Computed values

formula, symmetry, system, method, vibrational energy ħω of N in the fixed host (lowest of three modes) [meV], vibrational energy ħω of N in the fixed host (middle of three modes) [meV], vibrational energy ħω of N in the fixed host (highest of three modes) [meV]
Mo2C, Pbcn, "interstitial N, another low site, N next to 6 Mo and 2 C, 2.07 Å from the nearest ideal Mo site", r²SCAN, 54, 60, 70